Calculated properties

monoclinic β-Ga$_{2}$O$_{3}$ (C2/m) with 8.33% of the Ga atoms replaced by Zr (3.2×10²¹ cm⁻³), periodic array of neutral dopants, site beside 6 O, at the undoped r2SCAN lattice, site symmetry m by DFT (r2SCAN) (remark: not checked against measurements) => mean Zr nearest-neighbour bond length 2.095 Å, shortest bond length around Zr 2.011 Å, maximum Zr–ligand bond length 2.197 Å, displacement of the Zr atom from its ideal lattice site 0.19 Å, average first-shell distance around the replaced atom in the undoped lattice 1.998 Å